Calculated properties

α-quartz SiO2(0001) with 9.7 geminal silanols per nm², etch step (*O)SiCl3 + HCl(g) → *OH + SiCl4(g) (HCl breaking the last Si-O back bond; once the site has reacted with 1 HCl), 1.44 nm² cell by r2SCAN+rVV10 (remark: not checked against measurements) => E_ads = E(surface + reactant) − E(surface) − E(reactant) -0.38 eV, ΔE_rxn with reactants and products at infinite separation 0.09 eV, ΔE (separated reactants → adsorbed products) -0.45 eV, desorption energy E_des of the volatile product 0.54 eV
β-Si3N4(0001) terminated with 6.0 NH2 and 6.0 NH groups per nm², reaction N-H* + Ti(OEt)4 → N-Ti(OEt)3* + EtOH (first ligand exchange), 1.50 nm² supercell by HSE06-D3(BJ)//r2SCAN+rVV10 (remark: not checked against measurements) => E(pre-reaction complex) − E(surface) − E(gas-phase reactant) -1.12 eV, reaction energy with reactants and products at infinite separation -0.11 eV, overall reaction energy at the most favourable site found (isolated reactants → isolated products) -0.23 eV, energy of the adsorbed products relative to the separated reactants, prior to desorption -0.62 eV, E_des of the gas-phase product 0.51 eV
F-covered Ge(111), reaction H(g) + F* → HF(g) (abstraction by a radical) at a surface Ge atom, 1.25 nm² surface cell by HSE06-D3(BJ)//r2SCAN+rVV10 with a ωB97M-V cluster correction (remark: not checked against measurements) => adsorption energy before reaction, E(adsorbed) − E(separated) 0.01 eV, energy of the separated products relative to the separated reactants -1.40 eV, ΔE_rxn from the separated reactants to the adsorbed products, prior to desorption -1.78 eV, desorption energy of the gas-phase product 0.38 eV